{"formula": "RbNiIO6", "sg": "P312", "case": "temperature: 300, grain: 50", "xc": "Boltzmann equation in PET-MAD, on a structure that the potential relaxed and DFT didn't", "κl,avg (grain size 50 nm, 300 K, MLIP-BTE) [W m-1 K-1]": 5.13}
{"formula": "VBO3", "sg": "R-3c", "case": "temperature: 300, grain: 50", "xc": "Boltzmann equation in PET-OMat, on a structure that the potential relaxed and DFT didn't", "κl,avg (grain size 50 nm, 300 K, MLIP-BTE) [W m-1 K-1]": 16.47}
{"formula": "Ba2O6Os", "sg": "P-3m1", "case": "temperature: 300, grain: 50", "xc": "Boltzmann equation in PET-MAD, on a structure that the potential relaxed and DFT didn't", "κl,avg (grain size 50 nm, 300 K, MLIP-BTE) [W m-1 K-1]": 2.81}
{"formula": "AsIn3S3", "sg": "Cm", "case": "temperature: 300, grain: 50", "xc": "Boltzmann equation in PET-MAD, on a structure that the potential relaxed and DFT didn't", "κl,avg (grain size 50 nm, 300 K, MLIP-BTE) [W m-1 K-1]": 2.06}